crystal & space group & system & functional & remark & result \\
\hline
monoclinic HfO$_{2}$ & P2$_{1}$/c & interstitial titanium atom, in the lowest-lying minimum on its diffusion path & HSE06 hybrid DFT & a rival form or path lies close; not checked against measurements & lowest principal value of the elastic dipole (positive if it expands the crystal) (charge +4, Fermi level at the valence band top) 5.3 eV; middle principal value of the elastic dipole (positive if it expands the crystal) (charge +4, Fermi level at the valence band top) 20.2 eV; highest principal value of the elastic dipole (positive if it expands the crystal) (charge +4, Fermi level at the valence band top) 29.9 eV \\
3C-SiC & F-43m & Fe on Si's site, in its lowest form at each charge & r2SCAN meta-GGA & the spin is unsure; not checked against measurements & lowest principal value of the elastic dipole (positive if it expands the crystal) (charge +1, Fermi level at the valence band top) -0.4 eV; middle principal value of the elastic dipole (positive if it expands the crystal) (charge +1, Fermi level at the valence band top) -0.4 eV; highest principal value of the elastic dipole (positive if it expands the crystal) (charge +1, Fermi level at the valence band top) 1.2 eV \\
alpha-Al2O3 & R-3c & F on O's site next to F on O's site, in its lowest form at each charge & r2SCAN meta-GGA & not checked against measurements & lowest principal value of the elastic dipole (positive if it expands the crystal) (charge 0) 9.2 eV; middle principal value of the elastic dipole (positive if it expands the crystal) (charge 0) 16.6 eV; highest principal value of the elastic dipole (positive if it expands the crystal) (charge 0) 24.8 eV \\
wurtzite AlN & P6$_{3}$mc & cadmium-on-aluminum substitution, lowest-energy structure taken separately for each charge & r2SCAN meta-GGA & not checked against measurements & lowest principal value of the elastic dipole (positive if it expands the crystal) (charge -1, Fermi level at the valence band top) 7.7 eV; middle principal value of the elastic dipole (positive if it expands the crystal) (charge -1, Fermi level at the valence band top) 17.1 eV; highest principal value of the elastic dipole (positive if it expands the crystal) (charge -1, Fermi level at the valence band top) 17.1 eV \\